First-principles data

1. V<sub>5</sub>Fe<sub>6</sub>Ni intermetallic (No. 71): DFT-r2SCAN log moment slope with log volume 1.79, hydrostatic bulk modulus 136 GPa